compound, symmetry, case, functional, largest persistent d-electron local moment in the paramagnet [μB], largest instantaneous d-shell magnetic moment [μB], ratio of the quasiparticle effective mass to the band mass
HfVAu4, P4/mmm, "(101) surface, 6.4 Å film", PBEsol+DMFT, 0.458, 1.875, 1.239